DFT results

## Sr$_{2}$ZrTiO$_{6}$ (space group No. 12)
DFT-PBEsol results
frequency of the lowest Γ-point optical mode (negative values denote imaginary frequencies): 60.79 cm^-1
ε$_{∞}$ (isotropic average): 5.363
direction-averaged n(0): 2.316

## Y2Ti2GeSi (space group P4mm)
DFT-PBEsol results
frequency of the lowest Γ-point optical mode (negative values denote imaginary frequencies): 119.5 cm^-1
basal-plane resistivity due to electron-phonon scattering at 300 K: 53.23 uOhm cm
phonon-limited resistivity along the c axis at 300 K: 133.1 uOhm cm
λ$_{e}$-ph: 0.360
300 K electron mean free path: 3.160 nm

## YGaO$_{3}$ (space group No. 155)
PET-MAD-S 1.6 (machine-learned potential) results
frequency of the lowest Γ-point optical mode (negative values denote imaginary frequencies): 135.5 cm^-1

## Zn$_{3}$CoN (space group No. 123), [001] axis strained uniaxially by -1%
DFT (r2SCAN) results
frequency of the lowest Γ-point optical mode (negative values denote imaginary frequencies): -122.2 cm^-1

## KIrS$_{2}$ (space group No. 164), cell parameters taken from KIrSe$_{2}$
DFT (r2SCAN) results
frequency of the lowest Γ-point optical mode (negative values denote imaginary frequencies): 72.93 cm^-1
ε$_{∞}$ (isotropic average): 7.776
direction-averaged n(0): 2.788

## B2 CoAl (space group Pm-3m), +3.6% shear strain between [110] and [001]
PET-MAD-S 1.6 (machine-learned potential) results
frequency of the lowest Γ-point optical mode (negative values denote imaginary frequencies): 330.2 cm^-1

## La$_{2}$IrNi$_{2}$ (space group No. 71)
DFT-PBEsol results
frequency of the lowest Γ-point optical mode (negative values denote imaginary frequencies): 87.25 cm^-1
λ$_{e}$-ph: 0.878
300 K electron mean free path: 2.371 nm

## LaZnAl (space group No. 44), biaxially strained by +2% in the (001) plane, cell otherwise fixed
DFT (r2SCAN) results
frequency of the lowest Γ-point optical mode (negative values denote imaginary frequencies): 68.55 cm^-1

## WNb$_{3}$SSe$_{7}$ (space group No. 156)
rVV10 results
frequency of the lowest Γ-point optical mode (negative values denote imaginary frequencies): 10.95 cm^-1

## mercury monochloride (space group No. 139)
r2SCAN+D3(BJ) results
frequency of the lowest Γ-point optical mode (negative values denote imaginary frequencies): 39.93 cm^-1

## CsKIn2O2 (space group Cm)
hybrid DFT (HSE06) results
frequency of the lowest Γ-point optical mode (negative values denote imaginary frequencies): 49.79 cm^-1

## GaInAsBi (space group No. 156)
DFT-PBEsol results
frequency of the lowest Γ-point optical mode (negative values denote imaginary frequencies): 18.90 cm^-1